With optB88-vdW, we obtain for 1T-NbTe2 (P-3m1) a density of electronic states g(E) within roughly 0.2 eV on either side of the Fermi level of 0.708 states/eV per atom and an average v_F of 3.998 10⁵ m/s.

With LDA, we obtain for C6H2B2Cl2Se4 (P-1) a calculated minimum direct band gap of 2.817 eV.

Calculations on Co3P4 (Immm) with PBEsol (remark: doubtful: the cells may differ in a second way, such as a distortion that only some of them made, so their differences needn't come from the stated change) yield a density ρ of 5.694 g/cm3 and an average nearest-neighbor distance of 2.307 Å.

Calculations on SrGaTaO5 (C2/c) (-1.5% uniaxial strain along [010]) with PBEsol yield an electron effective mass m* of 0.69 m₀.